Calculated properties

When interstitial Ni (Ni_i) in α-alumina (M_tot = 0 μ_B at q = 0, M_tot = 1 μ_B at q = -1) is calculated with r2SCAN + one-dimensional multiphonon theory with HSE06 coupling (remark: one charge is never the lowest (negative U); from an extrapolated curve; such values missed their lab check badly, and real capture can be far faster), the direct multiphonon electron capture cross-section at 300 K, charge state 0 is 1e-18 cm².
We ran HSE06 + one-dimensional multiphonon theory on Ni incorporated on the Ti sublattice (Ni_Ti) in rutile titanium dioxide (P42/mnm, no. 136) (M_tot = 1 μ_B at q = -1, M_tot = 2 μ_B at q = -2) (remark: depends on the cell's size; such values missed their lab check badly, and real capture can be far faster) and found that its direct multiphonon electron capture cross-section at 300 K, charge state -1 is 3.9e-19 cm², its direct multiphonon electron capture cross-section at 150 K, charge state -1 is 9.2e-20 cm², its direct multiphonon electron capture cross-section at 450 K, charge state -1 is 1.7e-18 cm², its electron capture coefficient Cn at 300 K by direct multiphonon capture, initial charge state -1 is 4.9e-12 cm³/s and its Ea of the electron capture cross section around 300 K, defect initially in charge state -1 is 0.08 eV.